{"formula": "Co7Ni8Ga", "sg": "Pmm2", "xc": "DFT-PBEsol", "mean spin polarisation of a current that phonons alone scatter [%]": 89, "largest spin polarisation along any direction of a current that phonons alone scatter [%]": 93, "size of the mean spin polarisation of a current that phonons alone scatter [%]": 89, "phonon-limited resistivity at 300 K along the best direction [μΩ cm]": 4.52}
{"formula": "Li3Mn5Ni5Ge5", "sg": "I-4m2", "xc": "DFT-PBEsol", "mean spin polarisation of a current that phonons alone scatter [%]": 100, "largest spin polarisation along any direction of a current that phonons alone scatter [%]": 100, "size of the mean spin polarisation of a current that phonons alone scatter [%]": 100, "phonon-limited resistivity at 300 K along the best direction [μΩ cm]": 12.41}
{"formula": "Pd₇Mn", "sg": "Fm-3m, No. 225", "xc": "DFT-PBEsol", "mean spin polarisation of a current that phonons alone scatter [%]": 44, "largest spin polarisation along any direction of a current that phonons alone scatter [%]": 44, "size of the mean spin polarisation of a current that phonons alone scatter [%]": 44, "phonon-limited resistivity at 300 K along the best direction [μΩ cm]": 7.29}
{"formula": "Ga₂Fe₆B", "sg": "P-62m, No. 189", "xc": "DFT-PBEsol", "mean spin polarisation of a current that phonons alone scatter [%]": 89, "largest spin polarisation along any direction of a current that phonons alone scatter [%]": 92, "size of the mean spin polarisation of a current that phonons alone scatter [%]": 89, "phonon-limited resistivity at 300 K along the best direction [μΩ cm]": 14.59}
{"formula": "IrNi₅", "sg": "C2/m, No. 12", "xc": "DFT-PBEsol", "mean spin polarisation of a current that phonons alone scatter [%]": 52, "largest spin polarisation along any direction of a current that phonons alone scatter [%]": 58, "size of the mean spin polarisation of a current that phonons alone scatter [%]": 52, "phonon-limited resistivity at 300 K along the best direction [μΩ cm]": 11.54}
{"formula": "cubic FeBaO₃", "xc": "DFT-PBEsol", "mean spin polarisation of a current that phonons alone scatter [%]": 5, "largest spin polarisation along any direction of a current that phonons alone scatter [%]": 5, "size of the mean spin polarisation of a current that phonons alone scatter [%]": 5, "phonon-limited resistivity at 300 K along the best direction [μΩ cm]": 84.36}